β-SrSi2 in I41/amd, (110) surface, 7.9 Å film
functional: PBE+D3
density of states within about 0.2 eV of the Fermi level: 0.477 states/eV per atom

Ni2AuSn in Fm-3m, (110) surface, 8.8 Å film
functional: DFT (LDA)
density of states within about 0.2 eV of the Fermi level: 0.657 states/eV per atom

(11-20) HfGa surface in P-6m2, film thickness 6.2 Å
functional: DFT (r2SCAN)
density of states within about 0.2 eV of the Fermi level: 0.589 states/eV per atom

(110) L21 FeCo2In surface, film thickness 6.2 Å
functional: PW91
density of states within about 0.2 eV of the Fermi level: 0.954 states/eV per atom
spin polarisation near the Fermi level: -57.96 %
largest spin moment on one atom: 2.860 μB

(0001) Fe3Ni2 surface in R-3m, film thickness 4.1 Å
functional: DFT (PBE)
density of states within about 0.2 eV of the Fermi level: 1.182 states/eV per atom
spin polarisation near the Fermi level: -77.31 %
largest spin moment on one atom: 2.760 μB

MoGeSi in Fdd2, (010) surface, 4.4 Å film
functional: DFT (LDA)
density of states within about 0.2 eV of the Fermi level: 0.824 states/eV per atom

D023 ZrAl3 in I4/mmm
functional: DFT (PBEsol)
density of states within about 0.2 eV of the Fermi level: 0.271 states/eV per atom

(11-20) TiMoCS surface in P-6m2, film thickness 6.4 Å
functional: DFT (PBE)
density of states within about 0.2 eV of the Fermi level: 0.612 states/eV per atom